Calculated properties

Task: estimate the DFT-PBE result for HfTa2Nb4N7 in Cm (+1% biaxial strain in the (001) plane, other dimensions held).
Answer: nearest-neighbor distance averaged over all atoms 2.197 Å, shortest bond length from Ta to its first coordination sphere 2.118 Å and first-shell Ta bond distance (max.) 2.256 Å